Q: What does r2SCAN on r2SCAN+rVV10 geometries give for a C atom (bonded to 2 H, C and P) of intact adsorbed BuPO3H2 on (001)-oriented anatase TiO2 after surface hydroxylation (4.7 × 10¹⁴ terminal OH groups/cm²) (surface concentration Γ = 0.78 nm⁻²) (remark: the real surface's full reconstruction is left out)?
A: The ground-state partial charge on C from Bader analysis is -0.66 e, the final-state partial charge on C from Bader analysis, including the charge of the core hole is -1.41 e and the adsorbate Bader electron gain in the core-hole state (overstates charge transfer) is 0.14.

Q: What does r2SCAN+rVV10 give for the band of the O-H stretch of OH bonded to Ga and In (2 modes per cell) at the reacting site before the step O-H* + AlMe3 → O-AlMe2* + CH4 on OH-terminated amorphous InGaZnO4 (6.9 OH nm⁻²) (cell area 1.2 nm²) (remark: not checked against measurements; one small patch, and a learned potential made the glass)?
A: The out-of-plane IR intensity per cell is 44 km/mol.

Task: estimate the r2SCAN+rVV10 result for an isolated Sn adatom on clean β-Si3N4(0001) (remark: the surface is metastable, as it has a lower form).
Answer: shortest interatomic distance to N at the equilibrium adsorption site (lowest in energy) 2.42 angstrom, Δz from the clean surface's topmost atom, at the most stable binding site 1.20 angstrom, net Bader charge at the lowest-energy adsorption site 0.84 e and abs(m_s) of the adatom from Hirshfeld partitioning, lowest-energy adsorption site 0.00 μB

Q: What does B3LYP-D4/C-PCM give for the second activated complex formed as HF splits the silicon–oxygen bond of Si(OH)2F-OSi(OH)3 (a cluster mimicking SiO2) in aqueous solution (4 further explicit waters, etchant at 1 mol/L, associative path; at this point: H transfer)?
A: The Si-O bond distance (bond to the leaving group) is 1.811 angstrom and the magnitude of the imaginary wavenumber is 496 cm-1.